DFT results

single N-for-O substitution in amorphous-phase InGaZnO₄ | HISS (remark: a learned potential made the glass; not checked against measurements, and a related check on crystals missed; a single hole may be bound too weakly) | standard deviation over sites of the effective correlation energy U: 0.59 eV